First-principles data

optB88-vdW//r2SCAN+rVV10 run on amorphous SiO2 with 4.1 OH per nm², reaction OH* + PhPO3H2 → C6H6O3P* + H2O (PhPO3H2 = phenylphosphonic acid), 1.45 nm² cell (remark: not checked against measurements; one patch of a glass that a learned potential made; the slab has a lower form) finished: reaction energy from the separated reactants to the adsorbed products = -1.42 eV, reaction energy between isolated reactants and isolated products = -0.76 eV, net reaction energy with reactants and products at infinite separation and the surface annealed = -1.00 eV, desorption energy of the gaseous by-product = 0.66 eV
rev-vdW-DF2 run on TiNBr2* dissociation into TiBr2* and N* on the N/Ti-terminated TiN(100) surface (remark: this method puts whole depositions too far uphill) finished: Δ_rE for separately adsorbed species = 2.73 eV
rev-vdW-DF2//r2SCAN+rVV10 run on clean Mo(110) surface, reaction MoCp2H2 → C10H11Mo* + H* (by C-H scission; MoCp2H2 = bis(cyclopentadienyl)dihydridomolybdenum) at a full inhibitor layer of acetic acid (bound by AcOH → C2H3O* + O* + ½ H2; 3.9 per nm²), less one molecule per cell,, 1.54 nm² surface unit cell (remark: not checked against measurements; a spectator ligand has slipped on or left its metal; no path to this product was searched; the inhibitors move aside, over an unknown barrier) finished: reaction energy from the separated reactants to the adsorbed products = -1.09 eV
rev-vdW-DF2//r2SCAN+rVV10 run on bare C54-TiSi2(001) slab, reaction Ru(acac)2(CO)2 → Ru(acac)2(CO)* + CO* (with further changes of bonds; Ru(acac)2(CO)2 = bis(acetylacetonato)dicarbonylruthenium), 1.57 nm² surface unit cell (remark: not checked against measurements; other bonds change too; the slab has a lower form) finished: reaction energy from the separated reactants to the adsorbed products = -3.02 eV
rev-vdW-DF2//r2SCAN+rVV10 run on (111) surface of silicon with one H atop every top-layer Si atom, etch step (*Si)3SiH + Cl2(g) → (*Si)2SiHCl + *SiCl (Cl2 breaking the Si-Si back bond), surface unit cell of 1.15 nm² (remark: not checked against measurements; a ligand bridges two atoms, which the equation doesn't show; other bonds change too) finished: product energy with respect to the separated reactants = -0.58 eV
optB88-vdW//r2SCAN+rVV10 run on clean Cu(111) surface, reaction MoCl5 → MoCl4* + Cl* at a full inhibitor layer of butanethiol (bound by BuSH → C4H9S* + ½ H2; 6.1 per nm²), less one molecule per cell,, 1.48 nm² surface unit cell (remark: not checked against measurements; includes a rearrangement of the surface; the inhibitors move aside, over an unknown barrier) finished: reaction energy from the separated reactants to the adsorbed products = -1.70 eV
r2SCAN+rVV10//rev-vdW-DF2 run on surface reaction CC(O)O_ads → CO2_ads + C_ads over Ru(10-15) (remark: not checked against measurements) finished: Δ_rE for separately adsorbed species = 0.00 eV
r2SCAN+rVV10//rev-vdW-DF2 run on decomposition of the PO adsorbate to O and P adatoms on rhodium (211) (remark: not checked against measurements; the slab's lower magnetic state isn't used) finished: Δ_rE for separately adsorbed species = -0.03 eV
rev-vdW-DF2 run on decomposition of surface-bound CH3CH2I to surface-bound C2H5 and iodine adatom on Ir(111) (remark: not checked against measurements) finished: Δ_rE for separately adsorbed species = -1.28 eV
r2SCAN+rVV10//rev-vdW-DF2 run on the reaction Ru(CO)2* → Ru(CO)* + CO* on Ru/Si-terminated CsCl-type RuSi(110) (remark: this method puts whole depositions too far uphill) finished: Δ_rE for separately adsorbed species = 0.44 eV
rev-vdW-DF2//r2SCAN+rVV10 run on otherwise clean pseudomorphic Si0.75Ge0.25(001)-2×1 on Si (−1.0% in-plane strain), reaction H* + H* → H2(g) (recombinative desorption) at the two atoms of one dimer (Si-H and Ge-H), surface cell area 2.36 nm² (remark: not checked against measurements; one random arrangement of the alloy; other bonds change too; the surface rearranged as it relaxed) finished: reaction energy with products at infinite separation = 1.25 eV, reaction energy with products still adsorbed = 1.19 eV, desorption energy of the gaseous product = 0.06 eV
RPBE//rev-vdW-DF2 run on surface reaction MoO2(NH2)(ads) → MoO(NH)(OH)(ads) on Mo/N-terminated β-Mo2N(001) (remark: this method puts whole depositions too far uphill) finished: Δ_rE for separately adsorbed species = 0.74 eV